Compound	Space group	Functional	Result
In₂Ru₄Lu₅Y	I4/mmm, No. 139	PET-MAD-S 1.6 (machine-learned potential)	volume 20.4 Å³ per atom
Ga₃InSb₃As	P3m1, No. 156	HISS	theoretical band gap 0.00 eV